hybrid DFT (HSE06) gives CaGaAlSe2S2 (P21) a volume of 24.6 Å³/atom.
hybrid DFT (HSE06) predicts that GaBNAs (Pmc21) has a computed E_gap of 0.56 eV.
DFT (r2SCAN) gives TiSi₃C₄ (P3m1, #156) (pressurized to 5 GPa) a wavenumber of the lowest-lying optical phonon at the Brillouin zone centre (negative if imaginary) of 115.5 cm^-1, an average lattice thermal conductivity at room temperature of 147.2 W/m·K, a lattice thermal conductivity perpendicular to the c axis at room temperature of 191.8 W/m·K, a κL along the c axis at room temperature of 58.20 W/m·K and an isotropic average of the lattice thermal conductivity tensor at room temperature in the absence of isotopic disorder of 168.4 W/m·K.
HSE06+D3(BJ) predicts that ZrPt₂Se₄Te₂ (P3m1, #156) has an E_f of -0.74 eV per atom.
DFT (r2SCAN) gives Ni₄InGe₃ (Im-3m, #229) (with the lattice vectors of Ni₄AlGe₃) a density of states within about 0.2 eV of the Fermi energy of 0.374 states/eV per atom and a largest local magnetic moment (spin contribution) of 0.000 μ_B.
DFT (PBEsol) gives Sr₂Ag₂S₂Se (C2/m, #12) (remark: doubtful) a mean electronic dielectric constant ε∞ of 7.421 and a zero-frequency electronic refractive index (directional average) of 2.724.
PET-OMat-S (machine-learned potential) gives Ti₄PtLi (P4/mmm, #123) ((110) plane strained biaxially by -2.4%, remaining dimensions unchanged) (remark: without LO-TO splitting) a highest-frequency Γ mode without LO–TO splitting of 415 cm^-1.
HSE06+D3 gives Sr₄Cl₃FAt₄ (I-42m, #121) a computed min. direct gap of 4.116 eV.
HISS predicts that La₅ScIn₂N₂ (I4/mmm, #139) has a bulk elastic modulus of 78 GPa.
r2SCANh predicts that ordered Sr₂Zn₀.₅Cd₀.₅PAs (Pm, #6) has a computed min. direct gap of 1.210 eV.
PET-MAD-S 1.6 (machine-learned potential) predicts that PtPd₂In₃ (P4/mmm, #123) has a bulk elastic modulus of 117 GPa.
DFT (r2SCAN) gives Pt₂CuIn (Fm-3m, #225) an E_f of -0.36 eV per atom.